First-principles data

compound & system & method & remark & result \\
\hline
amorphous SiO$_2$ film surface with an areal OH density of 4.1/nm² & reaction O-[C4H12NSi]* + MoF6 → O-MoF5* + [C4H12NSi]F at a full inhibitor layer of bis(dimethylamino)dimethylsilane (bound by SiMe2(NMe2)2 + H* → SiC4H12N* + C2H7N; 2.1 per nm²), 1.45 nm² cell & HSE06-D3(BJ)//r²SCAN+rVV10 & not checked against measurements; one patch of a glass that a learned potential made; the slab has a lower form & reaction energy (from the separated reactants to the adsorbed products) 0.31 eV \\
SiF$_3$CH$_3$(ads) → CH$_3$(ads) + SiF$_3$(ads) on PtSi(011) with Si termination, axes b < a < c & - & RPBE//rev-vdW-DF2 & not checked against measurements & reaction energy (each species adsorbed separately) -0.99 eV \\
the reaction AlH2(CH2CHCH2)* → AlH(CH2CHCH2)* + H* on Al/Ni-terminated NiAl(110) & - & rev-vdW-DF2 & this method puts whole depositions too far uphill & reaction energy (each species adsorbed separately) -0.15 eV \\
the reaction HCOOH* → CHOH* + O* on Ru(10-11) & - & optB88-vdW//rev-vdW-DF2 & not checked against measurements & reaction energy (each species adsorbed separately) -0.67 eV \\